DFT results

r²SCAN predicts that AlGa8Pd6 (space group R-3, rhombohedral) has a density of states within about 0.4 eV of the Fermi level of 0.234 states/eV per atom. HSE06 gives the (101) facet of ZrRb2Cl4Br2 (space group I4/m, tetragonal) (film thickness 17.9 Å) an electron affinity of 3.00 eV. HSE06+D3(BJ) gives a neutral sulfur antisite on the platinum site (S(Pt)) in PtVS4 (space group C2/m, monoclinic) (36 atoms per supercell) a density of states within about 0.4 eV of the Fermi level of 0.078 states/eV per atom, a spin polarisation near the Fermi level of 59.50 %, a net spin moment of the cell of 6 μB and a largest spin moment on one atom of 1.485 μB. r²SCAN predicts that Ga3In4Te6Se (space group P-1, triclinic) has a computed band gap of 0.00 eV.